[r2SCAN] Ni2NbSi2 (I4/mmm): DOS near EF (about ±0.2 eV) = 0.536 states/eV per atom
[PBEsol+SOC] AlRu3Ti2 (P4/mmm): DOS near EF (about ±0.2 eV) = 0.432 states/eV per atom
[LAK] Ti3Mo5 (P4mm) (remark: doubtful): DOS near EF (about ±0.2 eV) = 0.892 states/eV per atom
[HISS] VNb2Ta2N5 (P-6m2): DOS near EF (about ±0.2 eV) = 0.027 states/eV per atom